* tetragonal Ba1 Cl8 Sr1 Zn2 (I-4): DFT (LDA) hole conductivity effective mass (directional harmonic mean) 1.557 m_0
* orthorhombic C2 N2 Se3 (Pnma), pressure: 2 GPa: HSE06+D3(BJ) (remark: doubtful) hole conductivity effective mass (directional harmonic mean) 1.129 m_0
* rhombohedral As1 F3 Ge3 O4 (R3), pressure: 8 GPa: DFT-r2SCAN hole conductivity effective mass (directional harmonic mean) 2.679 m_0
* rhombohedral Al3 In2 P5 (R3m): TPSS hole conductivity effective mass (directional harmonic mean) 0.327 m_0
* CuNCO (P21/m): r2SCAN+D3(BJ) (remark: doubtful) hole conductivity effective mass (directional harmonic mean) 1.564 m_0
* hexagonal As2 Ba3 Bi1 Na3 (P-62m), pressure: 1.5 GPa: DFT (LDA) hole conductivity effective mass (directional harmonic mean) 0.201 m_0
* triclinic C17H22B10 (P-1): HSE06+D3(BJ) (remark: doubtful) hole conductivity effective mass (directional harmonic mean) 5.146 m_0
* orthorhombic oxygen difluoride (Pnma), pressure: 4 GPa: rev-vdW-DF2 (remark: doubtful) hole conductivity effective mass (directional harmonic mean) 3.733 m_0
* monoclinic Cd3 S1 Se3 Te1 Zn2 (Cm): DFT-PBEsol hole conductivity effective mass (directional harmonic mean) 0.484 m_0
* monoclinic C6H8Cl2N2Pd (P2/c): rVV10 hole conductivity effective mass (directional harmonic mean) 1.136 m_0
* orthorhombic C4 N1 Na4 P3 (Pmm2): DFT-PBEsol (remark: doubtful) hole conductivity effective mass (directional harmonic mean) 1.224 m_0
* Ba2CdPBi (Cmc21): DFT-r2SCAN (remark: doubtful: this method may have relaxed the cell to another structure than the given one) hole conductivity effective mass (directional harmonic mean) 0.187 m_0, median optical transition energy 3.153 eV
* Y2SnTe4 (P1), P1 order: DFT-r2SCAN hole conductivity effective mass (directional harmonic mean) 0.834 m_0, energy relative to the C2/m ordering 0.217 meV per atom
* tetragonal tetrabromogermane (I-42m), pressure: 6 GPa: r2SCAN+D3(BJ) (remark: doubtful) hole conductivity effective mass (directional harmonic mean) 0.674 m_0
* tetragonal Ge1 O4 Ti1 (I-4): DFT-PBEsol (remark: doubtful) hole conductivity effective mass (directional harmonic mean) 3.173 m_0
* Ce2HfO6 (P-3m1), -2% uniaxial strain along [0001]: DFT (LDA) hole conductivity effective mass (directional harmonic mean) 1.635 m_0, E_strained − E_unstrained 3.219 meV per atom, uniaxial tensile stress (negative in compression) -4.137 GPa
* orthorhombic O4 S3 Y4 (Amm2): SCAN hole conductivity effective mass (directional harmonic mean) 0.906 m_0
* rhombohedral Ga1 In1 Sb7 Sc5 (R3m): DFT-PBEsol (remark: doubtful: the gap is so narrow that the bands may be inverted) hole conductivity effective mass (directional harmonic mean) 0.230 m_0
* cubic Hg3 Pb1 Te4 (P-43m): WC hole conductivity effective mass (directional harmonic mean) 0.955 m_0
* triclinic C11H24Cl6In2Te2 (P-1): r2SCAN+D3(BJ) hole conductivity effective mass (directional harmonic mean) 3.532 m_0
* monoclinic Cd1 Li2 S2 Si1 Te2 (C2): WC hole conductivity effective mass (directional harmonic mean) 1.132 m_0
* triclinic C10H10O4Te2 (P-1), pressure: 0.5 GPa: r2SCAN+D4+SOC hole conductivity effective mass (directional harmonic mean) 1.162 m_0
* monoclinic C8H6Te2 (P21/c), pressure: 1.5 GPa: r2SCAN+D3(BJ) hole conductivity effective mass (directional harmonic mean) 0.832 m_0
* tetragonal Mg1 P2 Pb1 (I-42d), under uniaxial strain of +2.4% in the [001] direction: DFT-PBEsol hole conductivity effective mass (directional harmonic mean) 0.133 m_0, median optical transition energy 2.492 eV, E_strained − E_unstrained 1.868 meV per atom, uniaxial tensile stress (negative in compression) 0.994 GPa